First-principles data

- SnSSe [C2], C2 order: PBE+D3 (remark: doubtful: it relaxed to a cell whose proportions differ from the given one's by over 8%) energy relative to the I212121 order 0.783 meV/atom
- tetragonal Cd₂SSe [P4̄m2, No. 115], P4̄m2 ordering, 67% unlike pairs: HSE (remark: doubtful: it includes the strain energy of another functional's geometry) energy relative to the I212121 order 2.013 meV/atom
- orthorhombic CuGaSTe [Aem2, No. 39]: optB86b-vdW (remark: doubtful: it includes the strain energy of another functional's geometry) energy relative to the I212121 order 31.75 meV/atom
- monoclinic GeSSe [Pc, No. 7]: LDA (remark: doubtful: it includes the strain energy of another functional's geometry) energy relative to the I212121 order 2.122 meV/atom